When Ir_i in monoclinic hafnium(IV) oxide (spin state with total moment 0 μB for defect charge +1 and 1 μB for defect charge 0) is calculated with HSE06 (remark: one charge is never the lowest (negative U); such energies were too low in their lab check), the E_opt (vertical), electron photoionization to the conduction band from charge 0 is 2.70 eV.